We ran binary-encounter-Bethe (BEB) theory on Hartree-Fock orbitals with an ωB97M-V threshold on gaseous GeF3I (name: trifluoroiodogermane) (remark: this method missed its lab check) and found that its maximum total ionisation cross section by electron impact is 9.33 Å².

When PtO(cod)* → Pt(cod)* + O* on the Pt(111) surface (cod: 1,5-cyclooctadiene) is calculated with optB88-vdW//rev-vdW-DF2 (remark: the same calculation in rev-vdW-DF2 missed its lab check), the E$_{TS}$ − E$_{IS}$, with the adsorbed reactant as initial state is 0.14 eV.

When germanium incorporated on the aluminum sublattice in α-Al$_{2}$O$_{3}$ (total spin moment of 0 μB in the -1 charge state and 1 μB in the -2 charge state) is calculated with HISS (remark: one charge is never the lowest (negative U); such values missed their lab check), the ΔE$_{rel}$ at q = -1, initial geometry q = -2 is 1.84 eV, the Huang–Rhys factor in charge state -1, starting from the geometry of charge state -2 is 55, the accepting-mode phonon energy ħΩ for charge state -1, along the -1/-2 configuration coordinate is 28 meV, the accepting-mode phonon energy ħΩ for charge state -2, along the -1/-2 configuration coordinate is 26 meV and the emission bandwidth at 0 K for hole capture by a center of charge -2 is 0.62 eV.

When the reaction C2H4(g) → C2H4* (addition to dangling bonds; one C atom bonds to each site) at the two atoms of one dimer (bare C and bare C) on otherwise H-covered diamond(001)-2×1 (1.01 nm² cell) is calculated with r²SCAN+rVV10 (remark: this method missed its lab check on barriers), the activation energy from the adsorbed state is 1.56 eV, the apparent activation energy (TS relative to the separated reactants) is 1.34 eV, the ΔE‡_rev is 4.52 eV and the overall barrier height, largest energy difference between any state and a later, higher one is 1.56 eV.

When the gas-phase dissociation ScH(NEtMe)2 → ScH(NEtMe) + NEtMe is calculated with B2GP-PLYP-D3(BJ)//ωB97X-D3(BJ) (remark: not checked against measurements), the dissociation energy at 0 K is 3.92 eV.

We ran ωB97M-V//r²SCAN+rVV10 on the reaction MeOH → OMe* + H* (dissociative adsorption) on adsorbate-free GaAs(110) (1.35 nm² simulation cell) (remark: not checked against measurements) and found that its ΔE$_{ads}$ before reaction (negative if bound) is -1.03 eV, its overall reaction energy, from the separated reactants to the product is -0.06 eV and its reaction energy at the most stable site found, from separated reactants to product is -0.53 eV.

When ZrO2 (space group P21/c) (baddeleyite structure, axes a < b < c, β = 99°, in tension along [100], other stresses relaxed) is calculated with HSE06 on r²SCAN geometries (remark: on a coarse k-mesh that may miss the band edges), the band-gap energy at the highest point of the r2SCAN stress–strain curve is 4.51 eV.

When an ordered monolayer of the amine C12H27N (R-NH2 → RNH2*, R = dodecyl) on clean aluminum (111) surface (1-molecule cell, 3.63 molecules/nm²) is calculated with optB88-vdW on rev-vdW-DF2 geometries (remark: this kind of calculation missed its lab check; such changes were mostly too negative; noisy by about 0.05 eV; a thicker slab binds a little more weakly), the work function change upon coating is -2.37 eV.

We ran HSE06 on r²SCAN geometries on a Zn atom (with a share of the trapped electrons; neighbours O at 1.91 and 1.99 Å; nearest metal Zn at 2.43 Å; 1.3 Å from the defect) at an O vacancy (charge 0; the missing O was bonded to 1 In and 3 Zn; nearest metals Zn at 1.3 Å, Zn at 1.5 Å, Zn at 2.1 Å, In at 2.6 Å and In at 3.4 Å) in amorphous oxide of In and Zn in the atomic ratio 1:5 (remark: such values missed their lab check; a learned potential made the glass; includes a lasting rearrangement of the glass) and found that its ⁶⁷Zn NMR quadrupolar coupling parameter C_Q is 46.2 MHz and its η$_{Q}$ is 0.45.

We ran r²SCAN+rVV10//rev-vdW-DF2 on the gas–solid reaction 4 Ti(CH$_{3}$)Cl$_{3}$(g) + Al(CH$_{3}$)$_{3}$(g) → TiAl(s) + 3 TiCl$_{4}$(g) + 7 CH$_{3}$(g) (remark: this method missed its lab check, putting depositions too far uphill) and found that its ΔE$_{el}$ for the reaction is 10.81 eV, its reaction free energy at 200 °C with each gas at 1 bar is 7.30 eV, its reaction free energy at 300 °C with each gas at 1 bar is 6.68 eV and its reaction free energy at 400 °C with each gas at 1 bar is 6.07 eV.

When gaseous PCl2(NiPr2) (name: dichloro(diisopropylamino)phosphine) is calculated with ωB97M-V without VV10//ωB97X-D3(BJ) (remark: not checked against measurements), the mean static electronic polarisability is 20.2 Å^3.

When an O atom (bonded to 4 In; to 3 In without the defect; 3.44 Å from the defect) at an O vacancy holding one H (charge -1; as H on metal; the missing O was bonded to 3 In and 1 Zn; nearest metals In at 2.1 Å, In at 2.1 Å, Zn at 2.2 Å, In at 2.6 Å and Zn at 3.7 Å) in amorphous In-Ga-Zn oxide (In:Ga:Zn = 10:1:1) is calculated with LAK on r²SCAN geometries (remark: such values missed their lab check; a learned potential made the glass; it may ionize in a larger cell; metals trap two of the electrons, and in HSE06 such forms are almost never as stable as charge +1), the nuclear quadrupole coupling constant C_Q of ¹⁷O is 3.97 MHz.

When arsenic incorporated on the tellurium sublattice in ordered Mg$_{0.75}$Cd$_{0.25}$Te (space group P$\bar{4}$3m) (chemically ordered alloy) is calculated with r²SCAN+rVV10, the unpaired-electron count n$_{unp}$ at a net charge of +1 is 0.0, the unpaired-electron count n$_{unp}$ at a net charge of 0 is 1 and the unpaired-electron count n$_{unp}$ at a net charge of -1 is 0.0.

We ran hybrid DFT (HSE06) on Os on Ti's site in tetragonal SrTiO3 (space group I4/mcm) (charge 0, spin 1, about C1 symmetry, nucleus: O with 1 Ti at 1.89 Å, 1 Os at 2.00 Å and 2 Sr at 2.69 to 2.70 Å, 2.0 Å from the atom with the most spin) (remark: some of the distortion may be the host's own) and found that its a$_{iso}$(¹⁷O) is 0.07 MHz, its anisotropic part b of the ¹⁷O hyperfine interaction (A∥ = a$_{iso}$ + 2b) is -2.78 MHz, its nuclear quadrupole coupling constant of ¹⁷O is -3.64 MHz, its quadrupolar asymmetry parameter η$_{Q}$ is 0.16, its spin-up minus spin-down electron count in the atom's Voronoi cell is 0.046 electrons and its N$_{p}$↑ − N$_{p}$↓ in the atom's PAW sphere is 0.023 electrons.

When SiH$_{3}$CH$_{3}$(ads) → CH$_{3}$(ads) + SiH$_{3}$(ads) on TaSi$_{2}$(10$\bar{1}$2) (Si termination, Br precoverage 7.9 nm⁻²) (periodic surface cell of 1.53 square nanometres) is calculated with rev-vdW-DF2 (remark: this method missed its lab check on clean surfaces' barriers; the layer has a lower arrangement that the search missed; the surface itself rearranges; the layer rearranges into a higher form than its reference, and a lower one may exist; may include a further rebuilding of the surface; the clean surface's value is doubtful), the transition-state destabilisation relative to the clean surface, both energies referenced to the gas (positive = less stable) is 3.27 eV.

We ran r²SCAN ΔSCF on r²SCAN+rVV10 geometries on an F atom (bonded to 3 La of the surface; F-surface La 2.46 to 2.59 Å) of reacted XeF2 (split into Xe (on La) and 2 × F (on La)) on unfunctionalized (0001) face of hexagonal La$_{2}$O$_{3}$ (adsorbate coverage of 0.83 per nm²) (remark: its lab check passed, but had no case like this; other products may be lower; a little less sure, as it converged slowly) and found that its binding energy E$_{b}$ of the fluorine 1s level with respect to the vacuum level of the surface without adsorbates (calibrated to one measured line) is 689.06 eV.

We ran transition-state theory on rev-vdW-DF2 on Pt/RuO$_{2}$(110) (single adatom, bare surface) (remark: the same calculation in r2SCAN+rVV10 missed its lab check on barriers; the search for paths was incomplete; a saddle lies slightly off the traced path) and found that its rate constant k$_{hop}$(25 °C) per path, second easiest direction is 0.0018 s⁻¹, its rate constant k$_{hop}$(100 °C) per path, second easiest direction is 2.0 s⁻¹, its rate constant k$_{hop}$(250 °C) per path, second easiest direction is 5900 s⁻¹ and its rate constant k$_{hop}$(400 °C) per path, second easiest direction is 500000 s⁻¹.

When a Si dangling bond (backed by two Si and one Ge, a model of the Pb1 centre) near the interface of SiO2 on Si0.75Ge0.25(001) strained to Si (1.0 Å into the Si0.75Ge0.25 from interface 1, total charge 0, reaction: Si-H + HCl → Si-Cl + H2) is calculated with HISS (remark: one path at one site in one model; not checked against measurements), the initial-state energy relative to the isolated neutral passivated site and gas-phase HCl is 0.75 eV, the energy of the transition state with respect to a lone neutral passivated site and a free HCl molecule is 2.08 eV, the energy of the final state with respect to the neutral passivated site alone and a free HCl molecule is 1.04 eV and the reaction energy for infinitely separated reactants and products is 0.26 eV.

We ran PBEsol on r²SCAN geometries on manganese impurity atoms dissolved in AuAl$_{2}$ (space group Fm$\bar{3}$m) (chemical potentials bounded by the elemental phases or spontaneous vacancy formation, competing compounds not considered) (remark: the same calculation in r2SCAN missed its lab check) and found that its equilibrium activation energy Q for diffusion via Al vacancies in the Au-rich limit, measured from its lowest-energy site is 2.19 eV and its equilibrium activation energy Q for diffusion via Al vacancies in the Al-rich limit, measured from its lowest-energy site is 3.43 eV.

When germanium incorporated on the tellurium sublattice in tellurobismuthite (Bi$_{2}$Te$_{3}$) (site 6c, coordination Bi ×3, Te ×2, d$_{avg}$ = 3.36 Å, growth conditions minimizing the defect's E$_{form}$, μ_Ge − μ_Ge(element) = 0 eV, μ_Te − μ_Te(element) = -0.45 eV) is calculated with r²SCAN+rVV10 with HSE06 band edges (remark: not checked against measurements), the charge-state -2 formation energy (E$_{F}$ at the VB maximum) is 2.28 eV and the defect formation energy at mid-gap is 1.44 eV.

When the Si-O bond cleavage of cluster Si(C$_{6}$H$_{5}$)(OH)$_{2}$-OSiH$_{3}$ (modelling a low-k film or a silane monolayer) by aqueous HF with H$_{3}$O⁺ (explicit solvation by 3 extra waters, 1 molar etchant in preassociated form, associative channel) is calculated with ωB97M-V/C-PCM//B3LYP-D4 (remark: this method missed its lab check), the overall free-energy barrier ΔG‡ (25 °C, largest climb from the reactants or any earlier minimum) is 63.8 kJ/mol and the log10(k$_{Eyring}$/s⁻¹) per bond at 25 °C with 1 mol/L pre-associated etchant is 1.6.

We ran DFT (r2SCAN) on the tantalum-oxygen pair (Ta$_\text{W}$–O$_\text{Se}$) in 2H-WSe$_{2}$ (polytype 2H, measured unit-cell dimensions, charge q = -1) (remark: such values missed their lab check, which had only other elements) and found that its initial-state Se 3d core-level shift (CLS) in binding energy vs. pristine bulk, mean over 2 atoms 4.2 Å from the defect centre is -0.35 eV and its initial-state W 4f core-level shift (CLS) in binding energy vs. pristine bulk, mean over 2 atoms 4.2 Å from the defect centre is -0.44 eV.

When AlClF2 adsorbed on Al-terminated NiAl(100) is calculated with detailed balance with unit sticking on rev-vdW-DF2 (remark: this method missed its lab check on binding energies), the desorption rate constant at 200 °C, log10(k/s⁻¹) is -11.2, the desorption rate constant at 300 °C, log10(k/s⁻¹) is -6.3 and the desorption rate constant at 400 °C, log10(k/s⁻¹) is -2.9.

When the reaction CH3* → CH2* + H* (decomposition of an adsorbed fragment; the group's H moves to a surface P atom that is three or more bonds from its site, and its C atom bonds to a surface In atom that is two bonds from its site) at two bonded surface atoms (In-CH3 and P-H) on otherwise uncovered (110) surface of InP (1.47 nm² simulation cell) is calculated with RPBE//r²SCAN+rVV10 (remark: not checked against measurements), the reaction energy ΔE is 1.95 eV and the reaction energy to the product, at the best site found is 0.89 eV.